Simulation summary

Q: What does rev-vdW-DF2 give for PtPdTe3S (space group P3m1) (remark: doubtful: the average over energy may be far from the value at the Fermi level itself, and can even change the other way)?
A: The density of states within about 0.2 eV of the Fermi level is 0.506 states/eV per atom.

Q: What does mBEEF give for Cd incorporated on the Mg sublattice (site 1 of 2) in Mg₃HfAu₄ (space group P4/mmm) (site fraction 1/12) (remark: doubtful: it includes the strain energy of another functional's geometry)?
A: The substitution energy is 1.06 eV.